DFT results

orthorhombic MgNiO3 (space group Pnma, #62), (100) slab, 2 O termination above Mg, from the bulk band edges
functional: r2SCAN+U
E_vac − E_CBM: 6.70 eV

tetragonal Sc2VO4(AsO4) (space group I-4m2, #119), (110) slab, 2 O termination above ScV, from the bulk band edges
functional: DFT-r2SCAN
E_vac − E_CBM: 4.81 eV

tetragonal Ba8Bi4OF2 (space group I4/mmm, #139), (001) slab, Ba termination above Bi, from the bulk band edges
functional: DFT-HSE06
E_vac − E_CBM: 1.84 eV

triclinic BaCu2SnSeS3 (space group P1, #1), (1-10) slab, Cu termination above 2 S, from the bulk band edges
functional: DFT-HSE06
E_vac − E_CBM: 3.85 eV

C16H16I2O14Zn2 (space group C2), (10-1) surface, ending in O (out of HO) over O (out of HO), 2 H, C (out of COI), OI (out of COI), H (out of HO), H (out of HO) and CH, from the bulk band edges
functional: DFT-HSE06
E_vac − E_CBM: 3.15 eV

Cs2CrO4 (space group Pnma), (101) surface, ending in 2 O over Cs, from the bulk band edges
functional: DFT-HSE06
E_vac − E_CBM: 2.18 eV

monoclinic Sr2SnVO6 (space group P21/c, #14), (001) slab, 2 O termination above SnV, from the bulk band edges
functional: DFT-HSE06
E_vac − E_CBM: 3.13 eV

monoclinic Ba2CaSnS4 (space group P2/m, #10), (001) slab, a half layer of BaSn termination above S, from the bulk band edges
functional: DFT-HSE06
E_vac − E_CBM: 0.95 eV

orthorhombic Ca3C3Cl2 (space group Cmcm, #63), (010) slab, a half layer of Cl termination above Cl, from the bulk band edges
functional: DFT-r2SCAN
E_vac − E_CBM: 3.25 eV

monoclinic Ca2PtRhO6 (space group C2/m, #12), (001) slab, O termination above Rh, from the bulk band edges
functional: DFT-r2SCAN
E_vac − E_CBM: 5.71 eV

Y3GaO6 (space group Cmc21), (010) surface, ending in 2 O over O and 3 Y, from the bulk band edges
functional: DFT-r2SCAN
E_vac − E_CBM: 2.79 eV

monoclinic CsTiBr3 (space group C2/m, #12), (010) slab, a half layer of Br termination above CsTiBr, from the bulk band edges
functional: r2SCAN+U+rVV10
E_vac − E_CBM: 2.93 eV